Calculated properties

| compound | space group | theory | remark | mixing enthalpy with respect to C2/m Bi<sub>4</sub>Se<sub>5</sub>Te and C2/m Bi<sub>4</sub>S<sub>5</sub>Te [meV/atom] |
|---|---|---|---|---|
| monoclinic Bi<sub>4</sub>Se<sub>3</sub>S<sub>2</sub>Te | Cm, No. 8 | HSE06 | doubtful: it includes the strain energy of another functional's geometry | 4.176 |